DFT results

Al2BN3 (P3m1) was studied in GGA-PBE (remark: doubtful), where its electron band mass equals 0.68 m₀.
LaIn3B4O12 (R32) was studied in GGA-PBE, where its electron band mass equals 0.55 m₀.
W4Se7S (Cm) (-3% biaxial strain in the (001) plane, other dimensions held) was studied in PBE+D3(BJ) (remark: doubtful), where its electron band mass equals 0.40 m₀.
Y5InN6 (C2/m) was studied in DFT-LDA, where its electron band mass equals 0.24 m₀.